Simulation summary

PBEsol on HSE06 geometries predicts that a Co_{Al} center in wurtzite AlN (charge 0, spin 2, about Cs symmetry, nucleus: Co with 4 N at 1.93 to 1.96 Å, part of the defect and with the most spin) (remark: not checked against measurements; not a gapped ground state in this method) has an e²Qq/h (⁵⁹Co) of 31.8 MHz.